Computed values

TaTi3C2 (R-3m, #166)
functional: DFT-r2SCAN
principal component of the electric field gradient at the titanium site: 0.79 ×10²¹ V/m²
(V_xx − V_yy)/V_zz at the Ti site: 0.52
absolute value of the nuclear quadrupole coupling constant of titanium: 4.72 MHz
max. NQR freq. (Ti): 0.984 MHz
principal component of the electric field gradient at the tantalum site: -2.18 ×10²¹ V/m²
(V_xx − V_yy)/V_zz at the Ta site: 0.00

Ga4PbCaO8 (Imm2, #44)
functional: DFT-r2SCAN
principal component of the electric field gradient at the calcium site: -3.04 ×10²¹ V/m²
(V_xx − V_yy)/V_zz at the Ca site: 0.34
absolute value of the nuclear quadrupole coupling constant of calcium: 3.00 MHz
max. NQR freq. (Ca): 0.636 MHz
principal component of the electric field gradient at the lead site: 28.4 ×10²¹ V/m²
(V_xx − V_yy)/V_zz at the Pb site: 0.24

VCs3Cl6 (P21/c, #14)
functional: r2SCAN+U+rVV10
principal component of the electric field gradient at the vanadium site: 7.44 ×10²¹ V/m²
(V_xx − V_yy)/V_zz at the V site: 0.16
absolute value of the nuclear quadrupole coupling constant of vanadium: 9.35 MHz
max. NQR freq. (V): 2.00 MHz

SnRh4Mg2Ge (P4/mmm, #123)
functional: DFT-r2SCAN
principal component of the electric field gradient at the rhodium site: 0.29 ×10²¹ V/m²
(V_xx − V_yy)/V_zz at the Rh site: 0.38
principal component of the electric field gradient at the tin site: 0.05 ×10²¹ V/m²
(V_xx − V_yy)/V_zz at the Sn site: 0.00
principal component of the electric field gradient at the germanium site: -0.44 ×10²¹ V/m²
(V_xx − V_yy)/V_zz at the Ge site: 0.00

InZn2Au2 (I4/mmm, #139)
functional: DFT-r2SCAN
principal component of the electric field gradient at the zinc site: -0.72 ×10²¹ V/m²
(V_xx − V_yy)/V_zz at the Zn site: 0.00
absolute value of the nuclear quadrupole coupling constant of zinc: 2.11 MHz
max. NQR freq. (Zn): 0.633 MHz
principal component of the electric field gradient at the indium site: 5.82 ×10²¹ V/m²
(V_xx − V_yy)/V_zz at the In site: 0.00

Bi2Sc (I4/mmm, #139)
functional: r2SCAN+rVV10
principal component of the electric field gradient at the scandium site: 2.86 ×10²¹ V/m²
(V_xx − V_yy)/V_zz at the Sc site: 0.00
absolute value of the nuclear quadrupole coupling constant of scandium: 15.2 MHz
max. NQR freq. (Sc): 3.25 MHz
principal component of the electric field gradient at the bismuth site: 47.3 ×10²¹ V/m²
(V_xx − V_yy)/V_zz at the Bi site: 0.00

IrRb3F8 (P63mc, #186)
functional: DFT-r2SCAN
principal component of the electric field gradient at the rubidium site: -2.19 ×10²¹ V/m²
(V_xx − V_yy)/V_zz at the Rb site: 0.09
absolute value of the nuclear quadrupole coupling constant of rubidium: 7.06 MHz
max. NQR freq. (Rb): 3.54 MHz

La4CoTe (C2/c)
functional: DFT-r2SCAN
principal component of the electric field gradient at the cobalt site: -9.52 ×10²¹ V/m²
(V_xx − V_yy)/V_zz at the Co site: 1
absolute value of the nuclear quadrupole coupling constant of cobalt: 96.7 MHz
max. NQR freq. (Co): 18.5 MHz
principal component of the electric field gradient at the tellurium site: 1.58 ×10²¹ V/m²
(V_xx − V_yy)/V_zz at the Te site: 0.59

BaBePO4F (Cc, #9)
functional: DFT-r2SCAN
principal component of the electric field gradient at the barium site: 6.91 ×10²¹ V/m²
(V_xx − V_yy)/V_zz at the Ba site: 0.69
absolute value of the nuclear quadrupole coupling constant of barium: 39.5 MHz
max. NQR freq. (Ba): 21.3 MHz
principal component of the electric field gradient at the beryllium site: 0.072 ×10²¹ V/m²
(V_xx − V_yy)/V_zz at the Be site: 0.23

Ga5CoZr3 (P-62m, #189)
functional: DFT-r2SCAN
principal component of the electric field gradient at the zirconium site: -3.64 ×10²¹ V/m²
(V_xx − V_yy)/V_zz at the Zr site: 0.27
absolute value of the nuclear quadrupole coupling constant of zirconium: 15.5 MHz
max. NQR freq. (Zr): 4.58 MHz
principal component of the electric field gradient at the cobalt site: 1.49 ×10²¹ V/m²
(V_xx − V_yy)/V_zz at the Co site: 0.00

Y5FrS8 (C2/m, #12)
functional: r2SCAN+rVV10
principal component of the electric field gradient at the francium site: -18.0 ×10²¹ V/m²
(V_xx − V_yy)/V_zz at the Fr site: 0.99

ErNi4As2 (P42/mnm)
functional: DFT-r2SCAN
principal component of the electric field gradient at the nickel site: -1.51 ×10²¹ V/m²
(V_xx − V_yy)/V_zz at the Ni site: 0.05
absolute value of the nuclear quadrupole coupling constant of nickel: 5.91 MHz
max. NQR freq. (Ni): 2.96 MHz
principal component of the electric field gradient at the arsenic site: 6.46 ×10²¹ V/m²
(V_xx − V_yy)/V_zz at the As site: 0.70

Y4Ca2Sb3N2 (I4/mmm, #139)
functional: r2SCAN+rVV10
principal component of the electric field gradient at the nitrogen site: 1.25 ×10²¹ V/m²
(V_xx − V_yy)/V_zz at the N site: 0.00
absolute value of the nuclear quadrupole coupling constant of nitrogen: 0.620 MHz
max. NQR freq. (N): 0.465 MHz

Na2SrMg(PO4)2 (C2/c)
functional: DFT-r2SCAN
principal component of the electric field gradient at the sodium site: -0.69 ×10²¹ V/m²
(V_xx − V_yy)/V_zz at the Na site: 0.28
absolute value of the nuclear quadrupole coupling constant of sodium: 1.73 MHz
max. NQR freq. (Na): 0.878 MHz
principal component of the electric field gradient at the strontium site: -3.69 ×10²¹ V/m²
(V_xx − V_yy)/V_zz at the Sr site: 0.74

Mg2CaRb3Br9 (P-3m1, #164)
functional: r2SCAN+rVV10
principal component of the electric field gradient at the calcium site: -0.199 ×10²¹ V/m²
(V_xx − V_yy)/V_zz at the Ca site: 0.00
absolute value of the nuclear quadrupole coupling constant of calcium: 0.196 MHz
max. NQR freq. (Ca): 0.042 MHz
principal component of the electric field gradient at the magnesium site: 0.028 ×10²¹ V/m²
(V_xx − V_yy)/V_zz at the Mg site: 0.00

Ga4Cu2Hf3 (C2/m, #12)
functional: DFT-r2SCAN
principal component of the electric field gradient at the copper site: 1.21 ×10²¹ V/m²
(V_xx − V_yy)/V_zz at the Cu site: 0.17
absolute value of the nuclear quadrupole coupling constant of copper: 6.45 MHz
max. NQR freq. (Cu): 3.24 MHz

Sc3Te (Pnma, #62)
functional: DFT-r2SCAN
principal component of the electric field gradient at the tellurium site: -7.53 ×10²¹ V/m²
(V_xx − V_yy)/V_zz at the Te site: 0.13

NiTlRb2F6 (R-3, #148)
functional: r2SCAN+U
principal component of the electric field gradient at the nickel site: 0.43 ×10²¹ V/m²
(V_xx − V_yy)/V_zz at the Ni site: 0.00
absolute value of the nuclear quadrupole coupling constant of nickel: 1.67 MHz
max. NQR freq. (Ni): 0.837 MHz

SnLaGe2 (P4/mmm, #123)
functional: DFT-r2SCAN
principal component of the electric field gradient at the lanthanum site: -4.18 ×10²¹ V/m²
(V_xx − V_yy)/V_zz at the La site: 0.00
absolute value of the nuclear quadrupole coupling constant of lanthanum: 20.8 MHz
max. NQR freq. (La): 4.47 MHz
principal component of the electric field gradient at the tin site: 14.4 ×10²¹ V/m²
(V_xx − V_yy)/V_zz at the Sn site: 0.00

MnLaTl2Br8 (P-1, #2)
functional: r2SCAN+U+rVV10
principal component of the electric field gradient at the manganese site: -1.93 ×10²¹ V/m²
(V_xx − V_yy)/V_zz at the Mn site: 0.16
absolute value of the nuclear quadrupole coupling constant of manganese: 15.4 MHz
max. NQR freq. (Mn): 4.60 MHz

AgYCaTe3 (Pnma, #62)
functional: r2SCAN+rVV10
principal component of the electric field gradient at the yttrium site: -1.48 ×10²¹ V/m²
(V_xx − V_yy)/V_zz at the Y site: 0.57

AuRhCa6Sr2 (Fm-3m, #225)
functional: DFT-r2SCAN
principal component of the electric field gradient at the strontium site: 0.00 ×10²¹ V/m²
principal component of the electric field gradient at the calcium site: -3.78 ×10²¹ V/m²
(V_xx − V_yy)/V_zz at the Ca site: 0.00
absolute value of the nuclear quadrupole coupling constant of calcium: 3.73 MHz
max. NQR freq. (Ca): 0.799 MHz
principal component of the electric field gradient at the rhodium site: 0.00 ×10²¹ V/m²

BaFeSe2O8 (P-1, #2)
functional: r2SCAN+U
principal component of the electric field gradient at the barium site: 5.30 ×10²¹ V/m²
(V_xx − V_yy)/V_zz at the Ba site: 0.15
absolute value of the nuclear quadrupole coupling constant of barium: 30.2 MHz
max. NQR freq. (Ba): 15.2 MHz
principal component of the electric field gradient at the iron site: 20.5 ×10²¹ V/m²
(V_xx − V_yy)/V_zz at the Fe site: 0.00

La8SnBi5 (I-4)
functional: r2SCAN+rVV10
principal component of the electric field gradient at the tin site: 5.02 ×10²¹ V/m²
(V_xx − V_yy)/V_zz at the Sn site: 0.00